DFT results

The reaction [C4H10O3Si]H* + HfCl4 → [C4H10O3Si]HfCl3* + HCl at a full inhibitor layer of butyltrihydroxysilane (bound by Si(nBu)(OH)3 + OH* → SiC4H11O3* + H2O; 4.2 per nm²), less one molecule per cell, on a-HfO2 with a surface OH coverage of 6.7 per nm² (1.19 nm² cell, gas at 10 Pa) was studied in transition-state theory on HSE06-D3(BJ)//r2SCAN+rVV10 (remark: not checked against measurements; an unconfirmed saddle; one patch of a glass that a learned potential made; the reference layer relaxed to a lower form; with estimated vibrations), where its log10 of the net rate per site in s⁻¹, ignoring competing reactions (150 °C) equals -2.6, its log10 of the net rate per site in s⁻¹, ignoring competing reactions (250 °C) equals 0.4 and its log10 of the net rate per site in s⁻¹, ignoring competing reactions (350 °C) equals 2.3. The reaction [C6H6N]* + Mo(CO)6 → [C6H6N]Mo(CO)5* + CO at a full inhibitor layer of aniline (bound by aniline → C6H6N* + ½ H2; 4.5 per nm²), less one molecule per cell, on clean TiN (100) facet (1.78 nm² cell, gas at 10 Pa) was studied in transition-state theory on r2SCAN+rVV10 (remark: not checked against measurements; its electronic state is in doubt; with estimated vibrations), where its log10 of the net rate per site in s⁻¹, ignoring competing reactions (150 °C) equals -13.0, its log10 of the net rate per site in s⁻¹, ignoring competing reactions (250 °C) equals -11.0 and its log10 of the net rate per site in s⁻¹, ignoring competing reactions (350 °C) equals -9.7. The reaction MoO2Br2 → MoO2Br* + Br* at a full inhibitor layer of (dimethylamino)trimethylsilane (bound by SiMe3(NMe2) → SiC5H14N* + ½ H2; 2.0 per nm²), less one molecule per cell, on clean W(110) surface (1.48 nm² cell, gas at 10 Pa) was studied in transition-state theory on optB88-vdW//r2SCAN+rVV10 (remark: not checked against measurements; with estimated vibrations), where its log10 of the net rate per site in s⁻¹, ignoring competing reactions (250 °C) equals 3.6, its log10 of the net rate per site in s⁻¹, ignoring competing reactions (400 °C) equals 3.0 and its log10 of the net rate per site in s⁻¹, ignoring competing reactions (550 °C) equals 2.6. The reaction O-[C10H23Si]* + HfCl4 → O-HfCl3* + [C10H23Si]Cl at a full inhibitor layer of (dimethylamino)dimethyl(octyl)silane (bound by SiMe2(nOct)(NMe2) + H* → SiC10H23* + C2H7N; 2.8 per nm²), less one molecule per cell, on a-SiO2 with a surface OH coverage of 4.1 per nm² (1.45 nm² cell, gas at 10 Pa) was studied in transition-state theory on r2SCAN+rVV10 (remark: not checked against measurements; an unconfirmed saddle; one patch of a glass that a learned potential made; the reference layer relaxed to a lower form; the separated products may be too high; the slab has a lower form; with estimated vibrations), where its log10 of the net rate per site in s⁻¹, ignoring competing reactions (150 °C) equals -14.7, its log10 of the net rate per site in s⁻¹, ignoring competing reactions (250 °C) equals -12.0 and its log10 of the net rate per site in s⁻¹, ignoring competing reactions (350 °C) equals -10.1.